DFT results

Task: estimate the rev-vdW-DF2//r2SCAN+rVV10 result for the reaction H(g) → H(surface) on Rh(111) slab, initially bare, with H surface coverage of 1.3 atoms per square nanometre (0.75 nm² surface cell) (remark: r2SCAN+rVV10 missed its lab check; its electronic state is in doubt; r2SCAN+rVV10's magnetism here may be an artefact).
Answer: mean reaction energy (from zero up to this coverage) -2.96 eV